Calculated properties

reaction Pt(acac)2(g) + 19 O3(g) → Pt(s) + 6 CO2(g) + 4 CO(g) + 19 O2(g) + 7 H2O(g), acac: acetylacetonate by rev-vdW-DF2 (remark: this method missed its lab check, putting depositions too far uphill) => electronic reaction energy -60.37 eV, reaction free energy with each gas at 1 bar (200 °C) -71.76 eV, reaction free energy with each gas at 1 bar (300 °C) -74.13 eV, reaction free energy with each gas at 1 bar (400 °C) -76.44 eV
Rh in place of one Mo atom 2.5 Å below the Mo(111) surface by BEEF-vdW on rescaled rev-vdW-DF2 geometries (remark: the same calculation in rev-vdW-DF2 missed its lab check on pure metals) => substitution energy (Rh taken from solid Rh, Mo returned to solid Mo) 0.65 eV, segregation energy (from the like site 5.2 Å deep, negative if this site is favored) 0.01 eV
3-atom Cu cluster on the bare IrO2(110) surface, lowest-energy isomer identified, without surface reaction by RPBE (remark: the same calculation in r2SCAN+rVV10 missed its lab check; the thin slab distorts) => energy per atom relative to the bulk metal 0.41 eV, binding energy per atom against free atoms (positive if bound) 2.63 eV
amorphous In-Ga-Zn oxide (In:Ga:Zn = 5:1:6), O atom (of a hydroxyl; neighbours Zn at 1.96 Å (which has 4 O), Zn at 1.99 Å (4 O), In at 2.18 Å (4 O); H at 1.008 Å; 1.01 Å from the defect) at interstitial H (charge +1; as a hydroxyl; nearest metals Zn at 2.4 Å, Zn at 2.4 Å, In at 2.6 Å, Ga at 2.7 Å and In at 2.9 Å), 1 eV broadening, energy scale calibrated to ZnO's measured peak by r2SCAN with a full core hole (remark: such values missed their lab check; a learned potential made the glass) => onset of the O K-edge absorption (where the cross-section reaches 0.25 Mb) 533.87 eV, centroid of the O K-edge absorption (over 528 to 548 eV) 539.63 eV, peak energy of the O K-edge absorption (the only peak) 539.5 eV
a-In-Zn-O (cation ratio In:Zn = 1:3), In atom (bonded to 5 O; 2.71 Å from the defect) at interstitial H (charge +1; as a hydroxyl; nearest metals Zn at 2.3 Å, In at 2.5 Å, In at 2.5 Å, In at 2.7 Å and In at 2.8 Å) by r2SCAN (remark: not checked against measurements; a learned potential made the glass; without the cell's charged background, about 0.2 eV higher per unit of positive charge; with the core hole its sign may differ) => initial-state In 1s binding-energy shift (relative to its element's mean in the defect-free film) -0.15 eV, initial-state In 1s binding-energy shift (relative to the same atom without the defect) 0.39 eV
amorphous AlOF, ligand transfer F* + Zn(C2H5)2 → C2H5* + ZnF(C2H5), which hands C2H5 to a top Al atom (originally bonded to 4 F and 2 O), 1.39 nm² cell by r2SCAN+rVV10 (remark: one site of one small amorphous model; the starting site has a lower form) => zero-point correction to the activation barrier (from the adsorbed state) -0.02 eV, zero-point correction to the transition-state energy (relative to the separated reactants) -0.03 eV, zero-point correction to the adsorption energy before reaction 0 eV
one Zr atom on free-standing monolayer 1T-PtS2 with two S vacancies, one in each face and as close as they can be by RPBE on r2SCAN+rVV10 geometries (remark: the same calculation in r2SCAN+rVV10 missed its lab check; the empty opening is metastable; a lower state that displaces an atom of the sheet isn't counted) => binding energy (at its deepest site, against the free atom, positive if bound) 6.34 eV, energy relative to an adatom on the pristine sheet (at its deepest site) -1.52 eV
oxidative addition RhH(PF3)3(g) + SiH4(g) → RhH2(SiH3)(PF3)3(g) by transition-state theory with Eckart tunneling on PW6B95-D3(BJ)//ωB97X-D3(BJ) (remark: the same calculation in ωB97M-V missed its lab check on rates; a far lower saddle may exist; overstated, as the saddle lies below the reactants; may be far slower at low pressure) => log10 of the rate constant in cm³ molecule⁻¹ s⁻¹ (100 °C, high-pressure limit) -9.9, log10 of the rate constant in cm³ molecule⁻¹ s⁻¹ (200 °C, high-pressure limit) -10.6, log10 of the rate constant in cm³ molecule⁻¹ s⁻¹ (300 °C, high-pressure limit) -11.1, log10 of the rate constant in cm³ molecule⁻¹ s⁻¹ (400 °C, high-pressure limit) -11.5
surface-fluorinated monoclinic ZrO2(001) bearing 7.5 bridging fluorine atoms per square nanometer, surface O atom (bonded to 2 Zr, and to Si of the adsorbate; level with the adsorbate-free surface's top heavy atom) beside reacted SiMe3Cl (split into C3H9Si (on O) and Cl (on Zr)), areal coverage of 0.93 per square nanometer by r2SCAN ΔSCF on r2SCAN+rVV10 geometries (remark: its lab check passed, but had no case like this; other products may be lower) => core-level O 1s binding energy (from the vacuum level of the adsorbate-free surface, calibrated to one measured line) 536.78 eV, core-level O 1s binding-energy shift (relative to the substrate's own line) 0.65 eV, initial-state part of the O 1s shift (relative to the substrate's own line) 0.09 eV, final-state (screening) part of the O 1s shift (relative to the substrate's own line) 0.56 eV
bare Cu(111) surface, reaction Ni(CO)4 → Ni(CO)3* + CO* (dissociative adsorption), cell cross-section 0.88 nm² parallel to the surface by r2SCAN+rVV10 (remark: this method missed its lab check on barriers) => activation barrier (from the adsorbed state) 0.08 eV, transition-state energy (relative to the separated reactants) -1.12 eV, reverse barrier 0.24 eV, overall barrier (largest rise from any state to a later one) 0.08 eV
gaseous LuF3, name: lutetium trifluoride by binary-encounter-Bethe (BEB) theory on G0W0 levels//ωB97X-D3(BJ) (remark: not checked against measurements) => total electron-impact ionization cross section at 200 eV 7.26 Å², total electron-impact ionization cross section at 500 eV 5.27 Å², total electron-impact ionization cross section at 1000 eV 3.62 Å²
CuCl(110) surface, ligand transfer Cl* + Ga(CH3)3 → CH3* + GaCl(CH3)2, which hands CH3 to a top Cu atom (originally bonded to 3 Cl), simulation cell with a 1.60 nm² cross-section parallel to the surface by ωB97M-V//r2SCAN+rVV10 (remark: r2SCAN+rVV10 missed its lab check on barriers; a higher saddle may lie on the way; a lower path may exist; other bonds change too; the product has a lower form; the whole slab distorted, so it may not be the real surface) => overall barrier (largest rise from any state to a later one, desorption included) 1.93 eV
reaction Ti(CH3)2Cp2* → Ti(CH3)2(Cp)* + (Cp)* on Si-terminated C54-TiSi2(111) precovered with 7.7 CH3 per nm², 1.82 nm² of surface per periodic cell by harmonic transition-state theory on r2SCAN+rVV10//rev-vdW-DF2 (remark: the same calculation in rev-vdW-DF2 missed its lab check on clean surfaces' barriers; the surface itself rearranges; only an estimate, as no saddle converged; may be too fast, as any rise to the separated fragments isn't counted) => log10 of the forward rate constant in s⁻¹ (200 °C) -12.1, log10 of the forward rate constant in s⁻¹ (300 °C) -7.2, log10 of the forward rate constant in s⁻¹ (400 °C) -3.8, log10 of the reaction probability per collision from the gas (300 °C, if the layer doesn't block it) -19.5
FeCl2(10-14), reaction Fe* + Cl* + HI(g) → FeI* + HCl(g) at a top Fe atom (originally bonded to 5 Cl), 1.50 nm² cell by RPBE//r2SCAN+rVV10 (remark: not checked against measurements; its electronic state is in doubt) => reaction energy of the ligand's uptake 0.01 eV
β-Si3N4(10-10) with surface group densities of 4.5 nm⁻² for NH2 and 4.5 nm⁻² for NH, etch step (*N)3Si(NH2) + HF(g) + H2O(g) → (*N)2SiF(NH2) + *NH + H2O(g) (HF breaking the Si-N back bond, with H2O as the proton's relay), computational cell spanning 1.32 nm² in the surface plane by r2SCAN+rVV10 => highest occupied level of the slab (before the step, relative to vacuum) -4.84 eV, lowest unoccupied level of the slab (before the step, relative to vacuum) -0.72 eV, highest occupied level of the slab (after the step, with any gaseous product gone, relative to vacuum) -5.01 eV, lowest unoccupied level of the slab (after the step, with any gaseous product gone, relative to vacuum) -0.78 eV
TaN (space group P-6m2), WC-type structure, in shear on (11-20) along [0001], other stresses relaxed by PBEsol => true shear stress (at 1.4% shear strain) 3.56 GPa, true shear stress (at 3.5% shear strain) 8.82 GPa, true shear stress (at 7% shear strain) 17.1 GPa, true shear stress (at 10.5% shear strain) 24.4 GPa, true shear stress (at 14% shear strain) 30.1 GPa